{"formula": "free pair of neutral indium and lead atoms", "case": "lowest-energy electronic solution found, head-on encounter, energy as ECM", "xc": "scalar-relativistic r2SCAN", "remark": "not checked against measurements; lacks spin-orbit coupling, which matters here", "r_min at 1 eV [Å]": 2.162, "r_min at 3 eV [Å]": 2.033, "r_min at 10 eV [Å]": 1.810, "r_min at 30 eV [Å]": 1.565, "r_min at 100 eV [Å]": 1.286}
{"formula": "free pair of neutral hydrogen and strontium atoms", "case": "lowest-energy electronic solution found, head-on encounter, energy as ECM", "xc": "scalar-relativistic MP2", "remark": "not checked against measurements", "r_min at 1 eV [Å]": 1.475, "r_min at 3 eV [Å]": 1.323, "r_min at 10 eV [Å]": 1.053, "r_min at 100 eV [Å]": 0.517, "r_min at 300 eV [Å]": 0.3205, "r_min at 1000 eV [Å]": 0.1773}
{"formula": "an isolated pair of neutral Tc and La atoms", "case": "lowest electronic state found, head-on collision, by centre-of-mass energy", "xc": "scalar-relativistic r2SCAN", "remark": "not checked against measurements; r2SCAN's free Tc atom has a configuration that isn't the lowest in CCSD(T); r2SCAN's free La atom has a configuration that isn't the lowest in CCSD(T)", "r_min at 1 eV [Å]": 1.725, "r_min at 3 eV [Å]": 1.679, "r_min at 10 eV [Å]": 1.571, "r_min at 30 eV [Å]": 1.412, "r_min at 100 eV [Å]": 1.189}
{"formula": "free pair of neutral titanium and platinum atoms", "case": "lowest-energy electronic solution found, head-on encounter, energy as ECM", "xc": "scalar-relativistic LDA", "remark": "not checked against measurements; lacks spin-orbit coupling, which matters here", "r_min at 1 eV [Å]": 1.570, "r_min at 3 eV [Å]": 1.531, "r_min at 10 eV [Å]": 1.433, "r_min at 30 eV [Å]": 1.281, "r_min at 100 eV [Å]": 1.062}
{"formula": "an isolated pair of neutral S and Sb atoms", "case": "lowest electronic state found, head-on collision, by centre-of-mass energy", "xc": "scalar-relativistic ωB97M-V", "remark": "not checked against measurements", "r_min at 1 eV [Å]": 1.763, "r_min at 3 eV [Å]": 1.701, "r_min at 10 eV [Å]": 1.565, "r_min at 30 eV [Å]": 1.363, "r_min at 100 eV [Å]": 1.074, "r_min at 300 eV [Å]": 0.816}
{"formula": "free pair of neutral boron and rhenium atoms", "case": "lowest-energy electronic solution found, head-on encounter, energy as ECM", "xc": "scalar-relativistic PBE0", "remark": "not checked against measurements; lacks spin-orbit coupling, which matters here", "r_min at 1 eV [Å]": 1.410, "r_min at 3 eV [Å]": 1.351, "r_min at 10 eV [Å]": 1.223, "r_min at 30 eV [Å]": 1.049, "r_min at 100 eV [Å]": 0.820, "r_min at 300 eV [Å]": 0.615}
{"formula": "free pair of neutral rubidium and tellurium atoms", "case": "lowest-energy electronic solution found, head-on encounter, energy as ECM", "xc": "scalar-relativistic CCSD(T)", "remark": "not checked against measurements", "r_min at 1000 eV [Å]": 0.696, "r_min at 3000 eV [Å]": 0.4879}
{"formula": "isolated neutral B–B atom pair", "case": "lowest-energy electronic solution found, head-on encounter, energy as ECM", "xc": "scalar-relativistic MP2", "remark": "not checked against measurements", "r_min at 1 eV [Å]": 1.148, "r_min at 3 eV [Å]": 1.091, "r_min at 10 eV [Å]": 0.957, "r_min at 30 eV [Å]": 0.731, "r_min at 100 eV [Å]": 0.4665, "r_min at 300 eV [Å]": 0.2989}